First-principles data

DFT-PBEsol run on MgP₂Si (010) surface (#33), thickness t = 12.1 Å finished: calculated direct band gap = 1.750 eV; vs experimental value: bulk MgP2Si (chalcopyrite, I-42d): band gap 2.03 eV